{"compound": "CO2-III", "space_group": "Cmce", "method": "mBJ", "hole mass (harmonic mean over directions) [m_e]": 4.956}
{"compound": "PdGeS2Se", "space_group": "C2/m", "system": "+1.5% biaxial strain in the (010) plane, other dimensions held", "method": "r2SCAN+rVV10", "hole mass (harmonic mean over directions) [m_e]": 1.444, "energy relative to the unstrained cell [meV/atom]": 1.095, "mean in-plane stress, positive in tension [GPa]": 0.610}
{"compound": "SrO2 (strontium peroxide)", "space_group": "I4/mmm, #139", "method": "DFT-LDA", "remark": "doubtful", "hole mass (harmonic mean over directions) [m_e]": 2.318}
{"compound": "Na2CN2 (disodium cyanamide)", "space_group": "C2/m, #12", "method": "DFT (PBEsol)", "hole mass (harmonic mean over directions) [m_e]": 2.402}
{"compound": "PSiF7", "space_group": "P-1, #2", "method": "r2SCAN+rVV10+SOC", "remark": "doubtful", "hole mass (harmonic mean over directions) [m_e]": 7.845}
{"compound": "Hg2Zn3Te5", "space_group": "R3m, #160", "method": "r2SCAN meta-GGA", "hole mass (harmonic mean over directions) [m_e]": 0.130}
{"compound": "C2H2N6O4", "space_group": "P21/c", "system": "at 6 GPa", "method": "EV93", "remark": "doubtful", "hole mass (harmonic mean over directions) [m_e]": 5.226}
{"compound": "Ca2HfTiO6", "space_group": "I4/m, #87", "method": "vdW-DF2", "remark": "doubtful", "hole mass (harmonic mean over directions) [m_e]": 0.779}
{"compound": "K2PdS2", "space_group": "Pbam", "method": "OFR2", "hole mass (harmonic mean over directions) [m_e]": 1.340, "energy relative to the Immm structure [meV/atom]": 25.46}
{"compound": "K2Na3Br5", "space_group": "C2/m, #12", "method": "WC", "remark": "doubtful", "hole mass (harmonic mean over directions) [m_e]": 1.278}
{"compound": "Cs2KCoC6N6", "space_group": "Fm-3m, #225", "method": "DFT (PBEsol)", "remark": "doubtful", "hole mass (harmonic mean over directions) [m_e]": 6.222}
{"compound": "PbCd4Te5", "space_group": "R3m, #160", "method": "DFT (PBEsol)", "hole mass (harmonic mean over directions) [m_e]": 0.557}
{"compound": "SrSbS4", "space_group": "P-1, #2", "system": "-1.5% isotropic strain within the (001) plane", "method": "DFT-LDA", "hole mass (harmonic mean over directions) [m_e]": 1.087}
{"compound": "ilmenite-type ZnSiO3", "space_group": "R-3", "system": "-1% biaxial strain in the (10-10) plane", "method": "DFT (PBEsol)", "remark": "doubtful", "hole mass (harmonic mean over directions) [m_e]": 1.978}
{"compound": "LaY4LuO9", "space_group": "Cm, #8", "method": "TASK", "remark": "doubtful", "hole mass (harmonic mean over directions) [m_e]": 3.720}
{"compound": "C28H32CdO9", "space_group": "C2, #5", "system": "P = 1.5 GPa", "method": "HSE06+D3(BJ)", "remark": "doubtful", "hole mass (harmonic mean over directions) [m_e]": 7.471}
{"compound": "BiInS3", "space_group": "Cmc21, #36", "method": "r2SCAN meta-GGA", "hole mass (harmonic mean over directions) [m_e]": 0.754}
{"compound": "C6H10S2", "space_group": "P21/c, #14", "system": "+1.5% isotropic strain within the (001) plane", "method": "DFT-LDA", "hole mass (harmonic mean over directions) [m_e]": 1.562}
{"compound": "Rb2O8IBr", "space_group": "I-4m2, #119", "method": "r2SCAN meta-GGA", "remark": "doubtful", "hole mass (harmonic mean over directions) [m_e]": 3.830}
{"compound": "Sn3GeO8", "space_group": "Pmmm", "system": "-0.5% biaxial strain in the (010) plane", "method": "mBJ", "hole mass (harmonic mean over directions) [m_e]": 1.986}
{"compound": "BaLaNSe", "space_group": "Pca21", "method": "DFT (PBEsol)", "hole mass (harmonic mean over directions) [m_e]": 1.556}
{"compound": "SiH3F", "space_group": "P21/c", "system": "+2.25% shear strain between [001] and [010]", "method": "r2SCAN+D3(BJ)", "remark": "doubtful", "hole mass (harmonic mean over directions) [m_e]": 2.354}
{"compound": "C8H8N18O8", "space_group": "P-1, #2", "system": "+2% isotropic strain within the (001) plane", "method": "rVV10", "hole mass (harmonic mean over directions) [m_e]": 5.242, "energy relative to the unstrained cell [meV/atom]": 0.892, "mean in-plane stress, positive in tension [GPa]": 0.663}
{"compound": "C10H8I2N2Pt", "space_group": "C2/c, #15", "method": "HISS+SOC", "remark": "doubtful", "hole mass (harmonic mean over directions) [m_e]": 1.821}